First-principles data

r²SCAN gives the Σ3 (112) twin boundary in B20 CoSi a nearest-neighbor Co-Co distance (shortest) of 2.35 Å, a shortest Co-Si contact of 2.16 Å and a nearest-neighbor Si-Si distance (shortest) of 2.56 Å.